Simulation summary

| Formula | Space group | Theory | Remark | Result | expt. |
|---|---|---|---|---|---|
| Cs5GdO4 | I-4 | GGA-PBE | - | maximum local magnetic moment 6.75 Bohr magnetons; saturation magnetization 0.28 T; E(lowest non-FM order) − E(FM) 0.0 meV per magnetic atom | - |
| HgHfF6 | R-3 | HSE | - | calculated direct band gap 6.49 eV; theoretical density 5.17 g/cm^3; decomposition energy (negative if stable) -22 meV per atom | - |
| ThIrIn | Pnma | r²SCAN | - | calculated energy gap 0.00 eV | - |
| DyBS3 | R-3 | HSE | 4f levels left out | calculated energy gap 2.68 eV | - |
| ZnP2O6 | I-42m | r²SCAN | - | theoretical density 2.21 g/cm^3; cohesive energy of the solid 5.00 eV per atom | ZnP2O6 (amorphous): density = 2.88 g/cm³ (melt-quenched glass) |
| Rb7Br9 | Pccm | HSE | - | calculated direct band gap 3.36 eV | - |
| LiSrP | P-62m | GGA-PBE | - | theoretical density 3.09 g/cm^3; decomposition energy (negative if stable) 29 meV per atom; cohesive energy of the solid 3.21 eV per atom | - |
| Sc2Mn3Al4 | I4/mmm | r²SCAN | - | bulk elastic modulus 88 GPa | - |